Simulation summary

Within LAK, LaLuY2O6 [P3m1] (-2.25% biaxial strain in the (0001) plane) (remark: doubtful: it includes the strain energy of another functional's geometry) is found to have an E_strain of 17.29 meV per atom.

15R-silicon carbide [R3m, No. 160] (ε_biax = +0.75% in the (0001) plane) was studied in Tersoff (force field), where its E_strain equals 2.109 meV per atom and its mean in-plane stress σ_∥ (positive = tensile) equals 4.307 GPa.

Within CHGNet 0.3.0 (machine-learned potential), BaSrHfTiO6 [P4/nmm, No. 129] (ε_biax = -2.25% in the (001) plane) is found to have an E_strain of 14.54 meV per atom and a mean in-plane stress σ_∥ (positive = tensile) of -7.952 GPa.

Within PET-OMAD-S+D3(BJ) (machine-learned potential), Y3Ge6N11 [P4bm, No. 100] (ε_biax = +1.5% in the (001) plane) is found to have an E_strain of 3.154 meV per atom and a mean in-plane stress σ_∥ (positive = tensile) of 2.633 GPa.

Sn2GeSiO8 [P2/m, No. 10] (ε_biax = +1.5% in the (001) plane) was studied in MACE-MPA-0 (machine-learned potential), where its E_strain equals 4.660 meV per atom and its mean in-plane stress σ_∥ (positive = tensile) equals 4.598 GPa.

Within PBE+D3(BJ), WMoSe4 [Pmmn] (-4.5% uniaxial strain along [001]) is found to have an E_strain of 25.26 meV per atom and a uniaxial stress (+ tensile, − compressive) of -9.343 GPa.

AlSn [P-6m2, No. 187] (-3% uniaxial strain parallel to [0001]) was studied in r²SCAN (remark: doubtful), where its E_strain equals 8.431 meV per atom.

In3Ga4As3Sb4 [R3m, No. 160] (+1.5% uniaxial strain parallel to [0001]) was studied in PBE, where its E_strain equals 1.716 meV per atom and its uniaxial stress (+ tensile, − compressive) equals 1.229 GPa.

Within PBE, berlinite (AlPO4) [P3121] (-2.4% biaxial strain in the (11-20) plane, other dimensions held) is found to have an E_strain of 4.477 meV per atom and a mean in-plane stress σ_∥ (positive = tensile) of -2.145 GPa.

Within PBE, YScAlN3 [P3m1, No. 156] (+2.4% uniaxial strain parallel to [1-100]) is found to have an E_strain of 5.121 meV per atom and a uniaxial stress (+ tensile, − compressive) of 5.665 GPa.

Within PET-OMat-S (machine-learned potential), SnSi2O6 [C222, No. 21] (ε_biax = +3% in the (001) plane) is found to have an E_strain of 8.269 meV per atom and a mean in-plane stress σ_∥ (positive = tensile) of 2.651 GPa.

Tl3Mg [P6_3/mmc, No. 194] (+1.5% uniaxial strain parallel to [11-20]) was studied in LDA, where its E_strain equals -0.242 meV per atom and its uniaxial stress (+ tensile, − compressive) equals -0.081 GPa.

Ta3Nb3C2N4 [Cm, No. 8] (ε_biax = -1% in the (001) plane) was studied in PET-OMat-S (machine-learned potential), where its E_strain equals 4.028 meV per atom and its mean in-plane stress σ_∥ (positive = tensile) equals -5.934 GPa.

Within PBEsol, zinc blende gallium antimonide [F-43m, No. 216] (ε_biax = -0.75% in the (110) plane) is found to have an E_strain of 1.545 meV per atom and a mean in-plane stress σ_∥ (positive = tensile) of -0.763 GPa.

rock salt indium nitride (-0.8% uniaxial strain parallel to [001]) was studied in PBE, where its E_strain equals 0.516 meV per atom and its uniaxial stress (+ tensile, − compressive) equals -1.492 GPa.

tungsten trioxide [Pm-3m, No. 221] (ε_biax = -1% in the (001) plane) was studied in AM05, where its E_strain equals 6.585 meV per atom and its mean in-plane stress σ_∥ (positive = tensile) equals -7.370 GPa.

Within MACE-MPA-0 (machine-learned potential), MnFe5Sn2Ge2 [Cm, No. 8] (+3% uniaxial strain parallel to [100]) is found to have an E_strain of 5.019 meV per atom and a uniaxial stress (+ tensile, − compressive) of 3.475 GPa.

Within PET-OMat-S (machine-learned potential), CoNiGeSi [Pm, No. 6] (ε_biax = -1% in the (001) plane) is found to have an E_strain of 2.056 meV per atom and a mean in-plane stress σ_∥ (positive = tensile) of -2.585 GPa.

Within PBEsol, low quartz (silica) (ε_biax = +1.2% in the (0001) plane) is found to have an E_strain of 0.451 meV per atom and a mean in-plane stress σ_∥ (positive = tensile) of 0.855 GPa.

tantalum nitride [I4_1md, No. 109] (ε_biax = -0.5% in the (110) plane) was studied in r²SCAN, where its E_strain equals 1.342 meV per atom and its mean in-plane stress σ_∥ (positive = tensile) equals -4.031 GPa.

Within PBE, Sn2Ge3SiN8 [Pm] (+1% biaxial strain in the (001) plane) is found to have an E_strain of 1.997 meV per atom and a mean in-plane stress σ_∥ (positive = tensile) of 2.466 GPa.

Within r²SCAN, a sheet of V2O5 (+1.5% uniaxial strain along a shortest lattice vector) is found to have an E_strain of 1.280 meV per atom and an in-plane uniaxial stress (+ tensile, − compressive) of 0.958 N/m.

Within PET-OMat-S+D3(BJ) (machine-learned potential), KZnP [P63/mmc] (+2% biaxial strain in the (0001) plane) is found to have an E_strain of 8.787 meV per atom and a mean in-plane stress σ_∥ (positive = tensile) of 2.805 GPa.

Within rev-vdW-DF2, boron nitride [Fmm2, No. 42] (ε_biax = -1.2% in the (010) plane) is found to have an E_strain of 9.153 meV per atom and a mean in-plane stress σ_∥ (positive = tensile) of -13.73 GPa.

Within GFN1-xTB (tight binding), SnGe4 [R3m, No. 160] (under biaxial strain of +2.4% in the (010) plane, other dimensions fixed) is found to have an E_strain of 13.28 meV per atom and a mean in-plane stress σ_∥ (positive = tensile) of 3.219 GPa.

WMo2Al [Ama2, No. 40] (+2.4% uniaxial strain parallel to [001]) was studied in MACE-MPA-0 (machine-learned potential), where its E_strain equals 7.496 meV per atom and its uniaxial stress (+ tensile, − compressive) equals 6.350 GPa.

Within PET-OMAD-S (machine-learned potential), Ti4InAlC2 [P-6m2, No. 187] (ε_biax = +3% in the (0001) plane) is found to have an E_strain of 23.44 meV per atom and a mean in-plane stress σ_∥ (positive = tensile) of 8.545 GPa.

Within PBEsol, CdHgTe2 [P-4m2, No. 115] (-1% uniaxial strain parallel to [100]) is found to have an E_strain of 0.385 meV per atom and a uniaxial stress (+ tensile, − compressive) of -0.363 GPa.

In5GaN6 [P3m1, No. 156] (ε_biax = -1.5% in the (0001) plane) was studied in GFN1-xTB (tight binding), where its E_strain equals 3.294 meV per atom and its mean in-plane stress σ_∥ (positive = tensile) equals -2.150 GPa.

Within r²SCAN, MoNbTi2O8 [C2/m, No. 12] (ε_biax = -3% in the (010) plane) (remark: doubtful) is found to have an E_strain of 25.99 meV per atom and a mean in-plane stress σ_∥ (positive = tensile) of -12.11 GPa.

Within PET-OMat-S (machine-learned potential), MgZn3S2Se2 [Pm, No. 6] (+1.2% [001]/[100] shear strain) is found to have an E_strain of 0.240 meV per atom and a shear stress of 0.275 GPa.

FeNiB2 [Amm2, No. 38] (ε_biax = -2.4% in the (001) plane) was studied in MACE-MPA-0 (machine-learned potential), where its E_strain equals 11.56 meV per atom and its mean in-plane stress σ_∥ (positive = tensile) equals -10.27 GPa.